CuAgMnSiS4 [I-4]; HSE06; incompressibility 68 GPa
Ca-Mg-Ga-Al compound CaMgGa2Al [I-4m2]; PET-OMat-S (machine-learned potential); incompressibility 50 GPa
Zr5CN4 [Immm]; PET-OMAD-S (machine-learned potential); incompressibility 232 GPa
Ti-Ni compound TiNi4 [I4/m]; MEAM (force field); incompressibility 159 GPa
Mo2RuTe4 (molybdenum ruthenium telluride) [P-1]; PET-OMAD-S (machine-learned potential); incompressibility 42 GPa
Sc6Mn3AlGa2C3 [C2/m]; PET-OMat-S (machine-learned potential); incompressibility 128 GPa
CaNi2Pd2Ga6 [Amm2]; PET-OMat-S (machine-learned potential); incompressibility 99 GPa
Ba4Mo2SO7 [C2/m]; PBEsol; incompressibility 113 GPa
Ba2NH [P-3m1]; r2SCAN; incompressibility 34 GPa
Nb-Au-Ag compound NbAu4Ag [P4/mmm]; MACE-MPA-0 (machine-learned potential); incompressibility 128 GPa
Ba2Ag2AsSb [P-6m2]; PET-MAD-S 1.6+D3(BJ) (machine-learned potential); incompressibility 48 GPa
Lu3NiGa2InGe2 [Amm2]; PET-OMat-S (machine-learned potential); incompressibility 76 GPa